{"formula": "gas-phase dissociation Hnacnac → nacnac + H", "case": "parent molecule: N,N'-dimethyl-2,4-pentanediimine (enamine), nacnac: the neutral radical of the N,N'-dimethyl-2,4-pentanediiminato ligand", "xc": "r2SCAN-D4//ωB97X-D3(BJ)", "remark": "not checked against measurements", "bond dissociation energy at 0 K [eV]": 3.73}
{"formula": "gas-phase dissociation BHMe → BH + CH3", "xc": "PBE0-D3(BJ)//ωB97X-D3(BJ)", "remark": "not checked against measurements", "bond dissociation energy at 0 K [eV]": 3.89}
{"formula": "gas-phase AlFCl fragmenting into AlCl and atomic fluorine", "xc": "PBE0-D3(BJ)//ωB97X-D3(BJ)", "remark": "not checked against measurements", "bond dissociation energy at 0 K [eV]": 4.60}
{"formula": "gas-phase SnH3(OH) fragmenting into SnH2(OH) and atomic hydrogen", "xc": "r2SCAN-D4//ωB97X-D3(BJ)", "remark": "not checked against measurements", "bond dissociation energy at 0 K [eV]": 3.00}
{"formula": "gas-phase RuHF fragmenting into RuH and atomic fluorine", "xc": "ωB97M-V//ωB97X-D3(BJ)", "remark": "not checked against measurements; a ground state's spin is unsure", "bond dissociation energy at 0 K [eV]": 4.37}
{"formula": "gas-phase VBr4 fragmenting into VBr3 and atomic bromine", "xc": "r2SCAN-D4//ωB97X-D3(BJ)", "remark": "not checked against measurements", "bond dissociation energy at 0 K [eV]": 2.88}
{"formula": "loss of one Ag atom from Ag(NH3) to give NH3 in the gas phase", "xc": "PBE0-D3(BJ)//ωB97X-D3(BJ)", "remark": "not checked against measurements", "bond dissociation energy at 0 K [eV]": 0.24}
{"formula": "gas-phase dissociation GaMe2(OEt) → GaMe(OEt) + CH3", "xc": "B2GP-PLYP-D3(BJ)//ωB97X-D3(BJ)", "remark": "not checked against measurements", "bond dissociation energy at 0 K [eV]": 3.14}
{"formula": "IrCl + NH2 dissociation channel of the isolated IrCl(NH2) molecule", "xc": "B2GP-PLYP-D3(BJ)//ωB97X-D3(BJ)", "remark": "not checked against measurements; a ground state's spin is unsure; spin-contaminated", "bond dissociation energy at 0 K [eV]": 3.42}
{"formula": "gas-phase GaH(OH2) fragmenting into Ga(OH2) and atomic hydrogen", "xc": "CCSD(T)//ωB97X-D3(BJ)", "remark": "not checked against measurements", "bond dissociation energy at 0 K [eV]": 2.87}
{"formula": "gas-phase NH3 fragmenting into NH2 and atomic hydrogen", "xc": "r2SCAN-D4//ωB97X-D3(BJ)", "remark": "not checked against measurements", "bond dissociation energy at 0 K [eV]": 4.36}
{"formula": "RuF2(CO) + CO dissociation channel of the isolated RuF2(CO)2 molecule", "xc": "PBE0-D3(BJ)//ωB97X-D3(BJ)", "remark": "not checked against measurements; a ground state's spin is unsure", "bond dissociation energy at 0 K [eV]": 1.39}
{"formula": "the gas-phase dissociation Mo(C4H6)(CO) → Mo(CO) + 1,3-C4H6", "case": "ligand: butadiene", "xc": "ωB97M-V//ωB97X-D3(BJ)", "remark": "not checked against measurements", "bond dissociation energy at 0 K [eV]": 2.84}
{"formula": "gas-phase dissociation ZnH(OiPr) → ZnH + OiPr", "xc": "B2GP-PLYP-D3(BJ)//ωB97X-D3(BJ)", "remark": "not checked against measurements", "bond dissociation energy at 0 K [eV]": 3.86}
{"formula": "gas-phase SnF2Br fragmenting into SnFBr and atomic fluorine", "xc": "ωB97M-V//ωB97X-D3(BJ)", "remark": "not checked against measurements", "bond dissociation energy at 0 K [eV]": 2.83}
{"formula": "gas-phase TiCl(NH2)3 fragmenting into Ti(NH2)3 and atomic chlorine", "xc": "PBE0-D3(BJ)//ωB97X-D3(BJ)", "remark": "not checked against measurements", "bond dissociation energy at 0 K [eV]": 4.47}
{"formula": "gas-phase dissociation ZnMe(OAc) → Zn(OAc) + CH3", "xc": "B2GP-PLYP-D3(BJ)//ωB97X-D3(BJ)", "remark": "not checked against measurements", "bond dissociation energy at 0 K [eV]": 3.07}
{"formula": "gas-phase dissociation 4-MeC6H4NH2 → C7H8N (SMILES Cc1ccc([NH])cc1) + H", "case": "parent molecule: 4-methylaniline", "xc": "PBE0-D3(BJ)//ωB97X-D3(BJ)", "remark": "not checked against measurements", "bond dissociation energy at 0 K [eV]": 3.71}
{"formula": "gas-phase SnHCl fragmenting into SnCl and atomic hydrogen", "xc": "B2GP-PLYP-D3(BJ)//ωB97X-D3(BJ)", "remark": "not checked against measurements", "bond dissociation energy at 0 K [eV]": 2.42}
{"formula": "gas-phase dissociation RuCp(SiH3)(CO)2 → RuCp(CO)2 + SiH3", "xc": "r2SCAN-D4//ωB97X-D3(BJ)", "remark": "not checked against measurements", "bond dissociation energy at 0 K [eV]": 2.96}
{"formula": "gas-phase COBr fragmenting into CBr and atomic oxygen", "xc": "ωB97M-V//ωB97X-D3(BJ)", "remark": "not checked against measurements", "bond dissociation energy at 0 K [eV]": 7.66}
{"formula": "ZrCl(NH2) + NH2 dissociation channel of the isolated ZrCl(NH2)2 molecule", "xc": "B2GP-PLYP-D3(BJ)//ωB97X-D3(BJ)", "remark": "not checked against measurements; a ground state's spin is unsure", "bond dissociation energy at 0 K [eV]": 4.59}
{"formula": "gas-phase dissociation GeMe(OH) → Ge(OH) + CH3", "xc": "PBE0-D3(BJ)//ωB97X-D3(BJ)", "remark": "not checked against measurements", "bond dissociation energy at 0 K [eV]": 2.72}
{"formula": "Ni(CO)3 + NH3 dissociation channel of the isolated Ni(CO)3(NH3) molecule", "xc": "PBE0-D3(BJ)//ωB97X-D3(BJ)", "remark": "not checked against measurements", "bond dissociation energy at 0 K [eV]": 0.61}